Calculated properties

When G-phase Al16Co7Ti6 is calculated with PBEsol, the formation energy is -0.52 eV/atom.

When neutral Zn_Ga in V-Zn-Ga compound VZn2Ga [P4/mmm] (32-atom cell) is calculated with PBEsol, the electronic density of states near the Fermi level (within about 0.4 eV) is 0.392 states/eV per atom.

We ran HISS on the strontium scandium chromium oxide Sr3ScCrO6 [R-3c] (remark: not the ground state) and found that its calculated width of the largest electronic gap close to E_F is 5.208 eV, its calculated energy gap between occupied and unoccupied states is 5.208 eV and its highest spin magnetic moment among all atomic sites is 2.590 μ_B.

When a (001)-oriented surface of Hf-Pd-Al compound HfPd8Al2 [Immm] (12.2 Å film) is calculated with PBEsol, the work function φ is 4.79 eV.

We ran HSE06 on a (100)-oriented surface of tantalum molybdenum silicide Ta2MoSi2 [P4/mbm] (13.1 Å film) and found that its electronic density of states near the Fermi level (within about 0.2 eV) is 0.315 states/eV per atom.

We ran HSE12 on a (010)-oriented surface of Ti-Co-Al compound TiCo6Al5 [Cmmm] (12.0 Å film) (remark: doubtful: it includes the strain energy of another functional's geometry) and found that its surface energy is 2.14 J m-2.

When Se_Br in Cs2SCl4Br2 [I4/mmm] (1 in 8) is calculated with LDA, the total magnetic moment per cell is 1 μ_B and the highest spin magnetic moment among all atomic sites is 0.775 μ_B.

We ran vdW-DF2 on a (110)-oriented surface of Sc-Rh-Pt-Zn compound ScRhPtZn [F-43m] (6.6 Å film) and found that its work function φ is 4.49 eV.